First-principles data

With HSE06 on r2SCAN+rVV10 geometries, we obtain for (Mg, Ti) co-doped layered hexagonal GaN with 16.7% Mg and 16.7% Ti on the cation sites, layers held flat (lattice-matched in plane to wurtzite (0001), biaxially strained by +2%, one SQS supercell (Ga32Mg8Ti8N48)) (remark: not checked against measurements) a highest occupied level with respect to that of the wurtzite film, using the anions for alignment of 0.47 eV and a lowest unoccupied eigenvalue with the wurtzite film's set to zero (anion alignment) of -0.27 eV.